Computed values

[ωB97M-V//ωB97X-D3(BJ)] gas-phase reaction Mo(MeCp)(CO)(NO) + B(OH)(OSiH3)2 → MoH(OB(OSiH3)2)(MeCp)(CO)(NO), second reactant: a molecular model of boron's hydroxyl; surface modeled: silica (remark: not checked against measurements): reaction enthalpy at 298 K = -116.1 kJ/mol, Gibbs energy of reaction at 100 °C and 1 bar = -39.9 kJ/mol, Gibbs energy of reaction at 200 °C and 1 bar = -18.6 kJ/mol, Gibbs energy of reaction at 300 °C and 1 bar = 2.7 kJ/mol, Gibbs energy of reaction at 400 °C and 1 bar = 23.8 kJ/mol